First-principles data

HISS run on polar-face SiO₂/4H-SiC structure with one C atom near the interface replaced by N, 1.5 Å deep in 4H-SiC from interface 1, SiO₂ on the (0001) Si face, 4-fold Si-coordinated site (remark: one site in one model; the same calculation in HSE06 missed its lab check) finished: +1/0 trap level above the valence band edge of 4H-SiC = 3.40 eV